wurtzite ZnO (space group P63mc), As on O's site, charge 0, spin 1/2, about Cs symmetry, nucleus: Zn with 3 O at 1.96 to 1.98 Å and 1 As at 2.35 Å, 2.35 Å from the atom with the most spin
functional: r2SCAN on HSE06 geometries
remark: the isotropic part lacks core polarization
⁶⁷Zn isotropic hyperfine interaction A<sub>iso</sub>: 1.69 MHz
Zn-67 anisotropic HFCC A<sub>dip</sub> (A∥ = A<sub>iso</sub> + 2A_dip): 4.72 MHz